Simulation summary

[r²SCAN+rVV10] hydroxylated α-cristobalite SiO2(101) with 4.9 single silanols per nm², etch step (*CH2)2(*O)SiF + HF(g) + HF(g) → (*CH2)(*O)SiF2 + *CH3 + HF(g) (HF breaking the Si-C back bond, with a second HF as the proton's relay; CH2 in place of two of the site's O neighbours), in-plane supercell area: 1.63 nm2: Bader charge of the reacting Si atom at the transition state = 3.19 e, Bader charge of the reacting C atom at the transition state = -1.43 e